Computed values

* atomic O overlayer on Ru(101̄0), 10.1 O atoms/nm²: BEEF-vdW on rescaled rev-vdW-DF2 geometries (remark: the same calculation in rev-vdW-DF2 missed its lab check on pure metals) average binding energy per O with μ_O = E(H₂O, g) − E(H₂, g), negative if exothermic 0.01 eV
* reaction of BBr₃ with CH₃CH(CH₃)OH to form BBr₂OCH(CH₃)₂ and HBr in the gas phase: ωB97M-V//ωB97X-D3(BJ) (remark: this method missed its lab check on activation energies) Δ‡H at 298 K (singlet PES, referenced to separated reactants) -1.8 kJ mol⁻¹
* heterobilayer with HfS₂ on top of polar CuBiP₂S₆, √3×√3 on 1×1 cells, rotated by 30°, the polar layer strained to fit, the polar layer's dipole towards HfS2, which lies on its side with the Cu: optB86b-vdW (remark: not checked against measurements) calculated E_g 0.74 eV
* MgZn3Se4 (P-43m), Co on Mg's site, an ordered alloy: hybrid DFT (HSE06) r_min(Co–Se), charge state q = 0 2.45 Å, off-center distance of the Co dopant, charge state 0 0.00 Å
* gaseous MnCp(CO)2(CNMe), name: dicarbonyl(cyclopentadienyl)(methyl isocyanide)manganese: ωB97X-D3(BJ) smallest manganese–carbon internuclear separation (central atom to ligand) 1.789 Å, maximum centre-to-ligand Mn–C distance 2.146 Å, smallest angle between two Mn–C bonds at the same Mn atom 92 deg, maximum C-Mn-C angle 93 deg, minimum C–Mn–Cp angle 123 deg, largest C–Mn–Cg angle (Cg = Cp ring centroid) 124 deg
* clean rutile TiO₂ (110) surface, ordered monolayer of the amine C4H11N (R-NH2 → RNH2*, R = butyl): rev-vdW-DF2 (remark: not checked against measurements; sensitive to the slab's thickness; a small difference, which magnifies errors) grafting energy per additional molecule between grafting densities of 2.61 and 3.49 nm⁻² (negative = favourable) -1.0 eV
* Rh (Fm3̄m), in tension along [221], other stresses relaxed: DFT (r2SCAN) elastic strain energy per atom under a tensile strain of 1% 1.9 meV atom⁻¹, elastic strain energy per atom under a tensile strain of 2.5% 11.3 meV atom⁻¹, elastic strain energy per atom under a tensile strain of 5% 41.3 meV atom⁻¹, elastic strain energy per atom under a tensile strain of 7.5% 83.6 meV atom⁻¹
* a-Al₂O₃ between two TaN(001) contacts (4.8 extra O/nm²), added Si atom (bonded to 4 O at 1.62 to 1.72 Å; 2.9 Å into the amorphous Al2O3 from the electrode's outer plane) at Si on Al's site (2.9 Å into the amorphous Al2O3 from the electrode's outer plane) in a stack: PBEsol ΔSCF on r²SCAN geometries (remark: atoms' shifts narrowly missed their lab check; one small model of the interface; the stack has a lower, rebuilt form; the oxide's binding energies are probably too high) Si 2p CEBE (zero at E_F, scale calibrated to one measured line) 103.26 eV
* Si on the W site at the coincidence interface between tetragonal WSi₂(110) and Ta-terminated TaN(0001) in the WC structure, substituting on the most compressed W site, one antisite atom per 0.71 nm², matched at 4:9 surface cells, rotated by 0.2°, TaN strained by 3.1% and 2.3%: DFT (r2SCAN) (remark: not checked against measurements; an idealized interface, with no sites tried inside the TaN) segregation energy from substitutional solution in the WSi₂ bulk (negative when the solute is bound) -0.67 eV
* zinc-blende GaP (F4̄3m), H interstitial defect complexed with Mg at the Ga position, charge 0, Cs symmetry, local vibrational mode: the 3rd highest of 6: DFT (r2SCAN) (remark: the cell may be too small) fraction of the mode's kinetic energy localized on the defect's Mg atom 0.47, higher of the kinetic energy distribution (KED) fractions for the 2 phosphorus atoms 2.39 Å from the defect's magnesium 0.20, kinetic energy fraction of the mode localized on the smaller contributor of the 2 P neighbors at 2.39 Å from the defect Mg 0.20, fraction of the mode's kinetic energy localized on the defect's H atom 0.08, angle of the mode eigenvector to a ⟨110⟩ axis at the defect's magnesium atom 0 deg
* 4H-SiC, H interstitial defect complexed with a C vacancy defect, on the hexagonal site of C, net spin 1 μB at charge +2 and 0 μB at charge +1, in a metastable form at charge +1: hybrid DFT (HSE06) (remark: one charge is never the lowest (negative U)) (+/2+) level relative to the valence band maximum 0.83 eV, (+/2+) level's depth below the conduction band minimum 2.31 eV
* a shorted capacitor of tetragonal (P4mm) PbTiO3 (001) on SrO-ended SrRuO3(001) and under Au(001), 17 cation planes thick, ending in TiO2, cubic perovskite SrRuO3 and fcc Au strained to fit the film, abrupt single-domain model, polarized away from the top interface, reached by spontaneous reversal from the opposite polarity, at the interface that the polarization points toward: r²SCAN+rVV10 (remark: not checked against measurements; the top electrode is strained by up to 5.7%; the film reconstructed here) interlayer spacing between the last cation layer of the film and the first electrode layer 1.94 Å, out-of-plane buckling of the electrode's atomic layer adjacent to the film 0.26 Å, total Bader charge in the interface-side half of the electrode slab -0.11 e/nm², average net Bader charge of the outermost O in the film -1.29 e, z(outermost O) − z(outermost cations) in the film (z pointing outward) -0.18 Å
* ZrSiO₄ (I4₁/amd), Mn at the Si position: r²SCAN with HSE06 band edges (remark: a lower state may be missing; a charge may not be stable; the carriers may be the host's own; this method missed its lab check) maximum stable charge state 3 e
* aqueous cleavage of the Si-P bond of SiF3-PH2 (a cluster model of phosphorus-doped silicon) by F⁻, 3 further explicit waters, etchant at 1 mol/L, associative path: ωB97M-V/SMD//B3LYP-D4 (remark: this method missed its lab check) ΔG‡(25 °C, largest rise from reactants or any earlier minimum) 59.2 kJ mol⁻¹, per-bond log10 TST rate (rate in s⁻¹) for 1 M etchant at T = 25 °C 2.4
* amorphous 1:4:1 indium-gallium-zinc oxide, O atom (neighbours Ga at 1.85 Å (which has 4 O), Zn at 1.98 Å (4 O), In at 2.11 Å (6 O); 2.54 Å from the defect) at an O vacancy holding one H (charge +1; as H on metal; the missing O was bonded to 2 Ga and 1 Zn; nearest metals Ga at 1.9 Å, Ga at 1.9 Å, Zn at 2.3 Å, Zn at 3.6 Å and Zn at 3.7 Å): HSE06 on r²SCAN geometries (remark: such values missed their lab check; a learned potential made the glass) ¹⁷O NMR quadrupolar coupling parameter C_Q 4.91 MHz, electric field gradient asymmetry parameter 0.85
* β-Ga₂O₃, Ga vacancy defect complexed with In at the Ga position, charge -1, spin 1, on the Ga site with 4 O at a mean 1.84 Å and the Ga site with 6 O at a mean 2.00 Å, about Cs symmetry, nucleus: O with 2 Ga at 1.97 to 1.98 Å, 7.45 Å from the atom with the most spin: r²SCAN on HSE06 geometries (remark: in a test radical the isotropic part was over 25% off the all-electron value) ¹⁷O isotropic hyperfine coupling constant -51.1 MHz, ¹⁷O dipolar hyperfine coupling T (A∥ = a_iso + 2T) -64.9 MHz
* H abstraction, Mo((CH₃)₃CN)2(N(CH₃)₂)2(ads) → Mo((CH₃)₃CN)2(CH₃NCH₂)(N(CH₃)₂)(ads) + H(ads), on Mo(321) with 7.8 O atoms/nm² preadsorbed, 1.67 nm² cell: harmonic transition-state theory on RPBE//rev-vdW-DF2 (remark: the layer rearranges into a higher form than its reference, and a lower one may exist; may be too fast, as any rise to the separated fragments isn't counted) log10(reaction probability per collision from the gas) at 300 °C, site blocking by the layer ignored -31.6
* cleavage of the Ge–Si bond by HF in water for the GeH₂(SiH₃)-SiH₃ cluster model of SiGe, no further explicit waters, etchant at 1 mol/L, direct path with no adduct: LC-ωPBE-D3(BJ)/SMD//B3LYP-D4 (remark: this method missed its lab check; the change with temperature is unreliable; ωB97M-V's barriers for Ge and SiGe are far above those from measured etch rates) per-bond log10 TST rate (rate in s⁻¹) for 1 M etchant at T = 80 °C -17.6
* otherwise Cl-covered Ge(001)-2×1, reaction Ge2H6(g) → Ge2H5* + H* (dissociative adsorption) at the two atoms of one dimer (bare Ge and bare Ge), 2.56 nm² cell: HSE06-D3(BJ)//r²SCAN+rVV10 with a ωB97M-V cluster correction (remark: r2SCAN+rVV10 missed its lab check on barriers) activation energy from the adsorbed state 0.71 eV, apparent activation energy (TS relative to the separated reactants) -0.20 eV, reverse activation energy 1.85 eV
* w-AlN, N vacancy defect complexed with Sc at the Al position, charge -2, spin 1/2, about C1 symmetry, nucleus: N with 4 Al at 1.85 to 1.98 Å, 3.55 Å from the atom with the most spin: hybrid DFT (HSE06) nitrogen-14 hyperfine interaction tensor eigenvalue closest to zero 20.8 MHz, nitrogen-14 hyperfine interaction tensor eigenvalue with the middle absolute value 21.0 MHz, largest-magnitude principal value of the ¹⁴N hyperfine tensor 27.1 MHz, core polarisation term of the ¹⁴N isotropic HFCC -1.62 MHz
* surface reaction Si₃H₈* → SiH₃SiHSiH₃* + H* on CsCl-type RuSi (110), Ru/Si-terminated, carrying 7.2 Cl per nm² beforehand, 0.97 nm² cell: harmonic transition-state theory on r²SCAN+rVV10//rev-vdW-DF2 (remark: the same calculation in rev-vdW-DF2 missed its lab check on clean surfaces' barriers; the barrier may be too high, as the path starts above the reactants' lowest state; the surface itself rearranges; any barrier to entering the layer is left out) log10(reaction probability per collision from the gas) at 300 °C, site blocking by the layer ignored 0.0
* BiSbTe₃ (P2/m), N at the Te position, an ordered alloy, on the 2n site with 1 Sb + 2 Bi neighbours at a mean 3.04 Å: DD-RSH-CAM r_min(N–Sb), charge state q = -1 2.05 Å, off-center distance of the N dopant, charge state -1 0.99 Å
* zinc-blende GaAs (F4̄3m), O at the As position complexed with Be at the Ga position, charge -1, spin 1/2, about Cs symmetry, nucleus: Ga with 3 As at 2.46 Å, with the most spin: r²SCAN on HSE06 geometries (remark: this charge is never the stable one) Voronoi spin population of the atom 0.396 electrons
* interstitial Si near the interface of Si4O5N2 on Si(001), 1.2 Å into the Si from interface 1, bonded to 1 N + 1 O + 1 Si at charge +2, bonded to 1 N + 3 Si at charge 0: HISS (remark: one site in one model; a metastable level in HSE06; the same calculation in HSE06 missed its lab check) +2/+1 trap level above the silicon valence band edge 0.72 eV, +1/0 trap level above the silicon valence band edge 0.49 eV